Calculated properties

| Crystal | Symmetry | Functional | Mean separation ⟨d⟩ between magnesium and its 14 closest neighbors [Å] | Mean separation ⟨d⟩ between lithium and its 14 closest neighbors [Å] |
|---|---|---|---|---|
| Li11MgNi4Ag2 | Cm | PBEsol | 2.823 | 2.792 |